| formula | symmetry | case | theory | maximum atom-resolved spin moment [μ_B] | experimental value |
|---|---|---|---|---|---|
| Li3Zn4VO8 | C2/m | - | PBE+U | 0.000 | - |
| LiV2O5 | Pmmn | - | LAK | 0.581 | - |
| VCrCl6 (vanadium chromium chloride) | - | 2D slab | HSE06 | 2.958 | - |
| ferroferric oxide | F-43m | - | HSEsol | 3.803 | Fe3O4 (Fd-3m): ordered moment = 3.6 μB (single crystal, for Fe, 298 K, B (octahedral) site, possibly 1.2% Ti, room temperature uncertain) |